r2SCAN + spin-orbit coupling gives MgSiO3 [Pbcn] a valence-band spin splitting Δv of 0.00 meV, a valence-band spin-splitting coefficient α of 0.00 eV Å, a SOC-induced conduction-band spin splitting of 0.00 meV and a spin-splitting strength α in the conduction band of 0.00 eV Å. DFT (r2SCAN) predicts that Zn2Ni5Si [I4/mmm, No. 139] has a Ni 3d electron count per atom (filled states) of 9.0, a nickel 3d band centre (filled states only, Fermi level at zero) of -2.03 eV, a Zn 3d electron count per atom (filled states) of 10, a zinc 3d band centre (filled states only, Fermi level at zero) of -7.61 eV, a Si 3p electron count per atom (filled states) of 3.1 and a silicon 3p band centre (filled states only, Fermi level at zero) of -5.03 eV.